Computed values

RuCuAl2 (space group #225); PET-OMat-S (machine-learned potential) (remark: without LO-TO splitting); highest optical phonon frequency at Γ 310 cm⁻¹
Ba2AuCuAl6 (space group #166); r2SCAN; N(E) within ~0.2 eV of EF 0.318 states/eV per atom